Calculated properties

## underdense amorphous InGaZnO4 of density 5.24 g/cm³, O atom (bonded to 2 In and 1 Ga; 2.69 Å from the defect) at an O vacancy holding two H (charge 0; as two H on metals; the missing O was bonded to 2 In and 1 Ga; nearest metals Ga at 1.8 Å, In at 2.3 Å, In at 2.4 Å, Ga at 3.2 Å and Ga at 3.4 Å)
LAK on r²SCAN geometries results
remark: such values missed their lab check; a learned potential made the glass
¹⁷O NMR quadrupolar coupling parameter C_Q: 3.58 MHz

## elementary step CH3NCH2* + * → CH3NCH* + H* on Ir(111)
rev-vdW-DF2 results
remark: this method missed its lab check
reaction barrier measured from the adsorbed reactant: 0.66 eV
transition-state energy relative to the gas-phase reactant: -1.32 eV

## h-BN (P6_3/mmc), C-on-N substitution (C_N), at the measured lattice, charge 0, spin 1/2, about D3h symmetry, nucleus: N with 3 B at 1.44 to 1.45 Å, 2.54 Å from the atom with the most spin, mean of 6 alike
PBEsol on HSE06 geometries results
a_iso(¹⁴N): 0.06 MHz
nitrogen-14 anisotropic hyperfine parameter (A∥ − a)/2: 1.36 MHz
¹⁴N nuclear quadrupole coupling constant: -0.57 MHz
integrated spin magnetization in the atom's Voronoi volume: 0.027 electrons

## Al2Au (Fm-3m), F_i migration, F2 atmosphere at 1 bar, treated as a dilute solid solution with no compound precipitation
r²SCAN+rVV10 + harmonic transition-state theory on rescaled r²SCAN geometries and vibrations results
remark: not checked against measurements; the barrier differs much at the rougher settings that chose the path; in at least one functional the barrier is too small to resolve; beyond the dilute limit, so only a formal value
log10 permeability in atoms/(m·s) at 100 °C: 43.7
log10 permeability in atoms/(m·s) at 400 °C: 32.6
log10 permeability in atoms/(m·s) at 800 °C: 27.5

## the gas-phase dissociative electron attachment e⁻ + ScHCl2 → ScCl2 + H⁻
B2GP-PLYP-D3(BJ)//ωB97X-D3(BJ) results
remark: not checked against measurements
0 K thermochemical threshold energy: 2.54 eV

## diamond cubic Si (Fd-3m), Ga on Si's site next to Ga on Si's site, charge -1, spin 1/2, about D3d symmetry, nucleus: Si with 4 Si at 2.36 Å, 4.39 Å from the atom with the most spin, mean of 6 alike
DD-PBE0 on HSE06 geometries results
integrated spin magnetization in the atom's Voronoi volume: 0.000 electrons

## amorphous ZrF4, reaction Zr(CH3)2* + F* + Al(CH3)3(g) → Zr(CH3)3* + AlF(CH3)2(g) at a top Zr atom (originally bonded to 6 F), 1.39 nm² cell
ωB97M-V//r²SCAN+rVV10 results
remark: not checked against measurements; one site of one small amorphous model
ΔE_uptake of the ligand: 0.87 eV

## clean Ru(0001), reaction RuO4 → RuO3* + O* at a full inhibitor layer of isopropanol (bound by iPrOH → C3H7O* + ½ H2; 3.8 per nm²), slab cell with a surface area of 1.57 nm²
r²SCAN+rVV10 results
remark: not checked against measurements; the inhibitors move aside, over an unknown barrier
E(adsorbed products) − E(separated reactants): -5.62 eV

## hcp Mg (P6_3/mmc)
RPBE + Boltzmann transport results
phonon-limited electrical resistivity along a at 295 K: 4.30 μΩ cm
phonon-limited electrical resistivity along c at 295 K: 3.60 μΩ cm
average electrical resistivity over crystal directions at 295 K, phonon scattering only: 4.04 μΩ cm

## elementary step CH3C(N)N* + * → CH3CN* + N* on Co(0001)
optB88-vdW//rev-vdW-DF2 results
remark: the same calculation in rev-vdW-DF2 missed its lab check; the program warned about an electronic state
reaction barrier measured from the adsorbed reactant: 0.78 eV

## clean Si(001)-2x1 with its in-plane lattice constant changed by +1.5%, reaction Al (adatom) + Si (top layer) → Al (top layer) + Si (adatom) (incorporation of an adatom), lateral cell area of 2.44 nm²
rev-vdW-DF2//r²SCAN+rVV10 results
remark: not checked against measurements; includes a change in the dimers' buckling and spins
E_incorp (negative if energetically favourable): 0.17 eV

## clean W(110), MoCl5 adsorbed on a full inhibitor layer of diethyl sulfide (bound by Et2S → C2H5S* + C2H5*; 2.7 per nm²), slab cell with a surface area of 1.48 nm²
r²SCAN+rVV10 results
remark: the inhibitors move aside, over an unknown barrier
minimum Cl(molecule)–W(surface) distance: 2.46 Å
minimum Mo(molecule)–W(surface) distance: 2.68 Å
vertical position of the precursor's Mo atom relative to the topmost non-hydrogen atom of the unperturbed layer, positive above: -2.1 Å
net Bader charge on the adsorbed molecule: -1.93 e

## reaction CH3C(N)CH2O* + O* → CH3C(N)CHO* + OH* on the Cu(111) surface
RPBE//rev-vdW-DF2 results
remark: not checked against measurements
ΔE_r (each adsorbed species calculated separately): -0.50 eV

## gaseous GaMe2(NH2), name: amidodimethylgallium
PBE0-D3(BJ)//ωB97X-D3(BJ) results
IE_v: 9.18 eV

## CH2CCHC(CH2)OH* -> CH2CCHC(CH2)O* + H* on PtSi(011) with Si termination, in the b < a < c setting
rev-vdW-DF2 results
remark: this method missed its lab check; the barrier may be too low, as DFT didn't follow the whole path
reaction barrier measured from the adsorbed reactant: 0.47 eV
transition-state energy relative to the gas-phase reactant: -2.54 eV

## (101) face of alpha-cristobalite SiO2 carrying 4.9 hydroxyls per square nanometre as single silanols, C atom (in C4H11NSi; bonded to 3 H and N) of the adsorbed product of the step O-SiMe2(NMe2)* + H → O-SiMe2(NMeCH2)* + H2 (earlier: SiMe2(NMe2)2 binds at O-H and loses NMe2 as HNMe2), surface concentration Γ = 0.61 nm⁻²
HSE06 ΔSCF on r²SCAN+rVV10 geometries results
remark: not checked against measurements; the product may have lower forms
C 1s CLS (ref.: C bonded to 3 H and 1 N in BDMADMS gas): 0.27 eV